DFT results

Sc4Sb2GeP (space group P-3m1)
functional: HISS
calculated bandgap: 0.00 eV

Y-Au-Zn compound Y4Au3Zn (space group P4/mmm), biaxially strained by -2% in the (001) plane
functional: DFT (PBEsol)
calculated bandgap: 0.00 eV

KTaO3 (space group Pm-3m), -0.5% biaxial strain in the (110) plane
functional: HSE06 hybrid DFT
calculated bandgap: 3.51 eV
experiment: unstrained KTaO3 (perovskite, Pm-3m): band gap = 3.5 eV

NbSiC2 (space group R3m), using the TiSiC2 cell parameters
functional: r2SCAN meta-GGA
calculated bandgap: 0.00 eV

Ag2HgSnS3Se (space group P1)
functional: HSE06 hybrid DFT
calculated bandgap: 0.91 eV

Fe-Co-Ni compound FeCo2Ni (space group P4/mmm)
functional: DFT (PBEsol)
calculated bandgap: 0.00 eV

InAlO3 (indium aluminum oxide) (space group R3c), biaxially strained by -3% in the (10-10) plane
functional: GW (G0W0@HSE06)
calculated bandgap: 4.88 eV

AlGa3PAs3 (space group P3m1)
functional: HSE06 hybrid DFT
calculated bandgap: 1.72 eV

Ga7AlAs2Sb6 (space group Pm), +1.6% biaxial strain in the (001) plane
functional: HSE06 hybrid DFT
calculated bandgap: 0.29 eV

Al3GaP2As2 (space group Amm2), -2.4% biaxial strain parallel to (010), zero out-of-plane strain
functional: HISS
calculated bandgap: 2.04 eV

Fe7InN2 (iron indium nitride) (space group Fm-3m), biaxially strained by +1.5% in the (001) plane
functional: HISS
calculated bandgap: 0.00 eV

PbSi4O9 (space group C2)
functional: evGW@r2SCAN
calculated bandgap: 5.74 eV

ZnCd3MgS3Se2 (space group P1), P1-ordered, unlike-pair fraction 47%
functional: HSE06 hybrid DFT
calculated bandgap: 2.16 eV

Pb2MgSe3 (lead magnesium selenide) (space group Immm)
functional: r2SCAN meta-GGA
calculated bandgap: 0.88 eV

YNbSe4 (yttrium niobium selenide) (space group I41/a), pressure: 4 GPa
functional: r2SCAN meta-GGA
calculated bandgap: 0.61 eV

Mg5STe4 (space group Imm2)
functional: TASK
calculated bandgap: 3.88 eV

ZrSi5N8 (space group F-43m)
functional: HSEsol
calculated bandgap: 4.40 eV

Pt5S3Se6Te (space group P3m1)
functional: rev-vdW-DF2
calculated bandgap: 0.00 eV

Rb2TlBr3 (rubidium thallium bromide) (space group Immm)
functional: HSE06 hybrid DFT
calculated bandgap: 4.55 eV

Gd3Al5O12 (space group Ia-3d), on the lattice of Gd3Ga5O12
functional: HSE12s
calculated bandgap: 6.01 eV
experiment: unstrained Gd3Al5O12 (garnet, Ia-3d): optical gap = 5.87 eV (UV/vis absorption)

C6H6BrN (space group P21/m)
functional: RS-DDH
calculated bandgap: 6.26 eV

Sr2MnBr6 (strontium manganese bromide) (space group R-3), using the Ca2MnBr6 cell parameters
functional: evGW@r2SCAN
calculated bandgap: 6.13 eV

InBPSb (space group P3m1)
functional: PBE0-1/3
calculated bandgap: 2.02 eV

Y-Pd-In compound Y3PdIn5 (space group P-62m), under uniaxial strain of +1.5% in the [1-100] direction
functional: DFT-LDA
calculated bandgap: 0.00 eV

InAlGaPdIr2Ta3 (space group Pm), under uniaxial strain of -1.5% in the [001] direction
functional: DFT (PBEsol)
calculated bandgap: 0.00 eV

FeAlSi2 (space group Cmcm), +1.5% uniaxial strain along [001]
functional: r2SCAN meta-GGA
calculated bandgap: 0.00 eV

BaYCuTe3 (space group Cmcm)
functional: HSE06 hybrid DFT
calculated bandgap: 1.25 eV

Zr2Te (space group Cmcm), +3% biaxial strain in the (010) plane
functional: HSEsol+SOC
calculated bandgap: 0.00 eV

C2Cl4N3P (space group Cmcm), under uniaxial strain of -3% in the [001] direction
functional: r2SCAN+rVV10
calculated bandgap: 3.93 eV

LiRbGeF6 (space group P312), biaxially strained by +3% in the (11-20) plane
functional: WC
calculated bandgap: 6.12 eV

Sr-Rh-Zn compound Sr2RhZn (space group R3m)
functional: TM
calculated bandgap: 0.00 eV

Co-Ni compound Co3Ni4 (space group I4/mmm), pressure: 4 GPa
functional: r2SCAN meta-GGA
calculated bandgap: 0.00 eV